Computed values

When BiLiSe2 in No. 227 (element: Li) is calculated with a learned potential, harmonic, on a structure that the potential relaxed and DFT didn't, the minimum optical mode frequency at Γ from a machine-learning force field (MLFF, imaginary modes negative) is 30 cm⁻¹, the highest Γ-point phonon frequency without LO-TO splitting (machine-learning potential) is 232 cm⁻¹, the lowest phonon frequency at cell-doubling wavevectors from a machine-learning potential (negative if imaginary) is 33 cm⁻¹, the largest imaginary phonon frequency from a machine-learning potential (given as negative, 0 if none) is 0 cm⁻¹, the highest phonon frequency from a machine-learned interatomic potential is 267 cm⁻¹ and the ⟨ωph⟩ (ML potential) is 124 cm⁻¹.
When Al2Be2MgN4 in No. 164 is calculated with GW (G0W0@r2SCAN), the theoretical energy band gap is 4.8 eV.
When stannite Cu2HgSiTe4 in I-42m (temperature: 300) is calculated with Boltzmann equation in r2SCAN+rVV10, the r2SCAN BTE lattice thermal conductivity at 300 K, averaged over x, y and z is 2.59 W/mK, the lattice thermal conductivity along the least conductive direction at 300 K (BTE, r2SCAN) is 2.14 W/mK, the highest-to-lowest directional ratio of lattice thermal conductivity κl at 300 K obtained by solving the BTE with r2SCAN force constants is 1.32, the ⟨Γ/ω⟩ (phonon BTE, r2SCAN, 300 K) is 2.14 % and the proportion of κL due to wave-like phonon tunnelling at 300 K (Boltzmann equation, r2SCAN) is 3.22 %.
When Pd3Cu2O8 in No. 12 is calculated with r2SCAN+U, the largest local moment is 0.61 μ_B, the μ_0M_s is 0.00 T and the FM stabilisation energy against the most favourable competing order is -5 meV per magnetic atom.